Calculated properties

## Pt3PdS8 (C2/m)
PET-OMat-S (machine-learned potential) results
ΔEf: -0.12 eV/atom

## NiMo2Ti3 (P4/mmm), tantalum replacing molybdenum (TaMo), 1 in 8
r2SCAN results
unit-cell edge length a: 3.138 angstrom
lattice parameter c: 9.205 angstrom
mean dopant–neighbour distance over the 14 closest atoms: 2.912 angstrom
change in cell volume per atom: 1.021 %